First-principles data

1. AlAsO4 (I41/amd): HSE06+BSE refractive index at 589 nm with excitons 1.910 [lab value: AlAsO4 (trigonal, P3121): refractive index = 1.596 (at 589.6 nm)]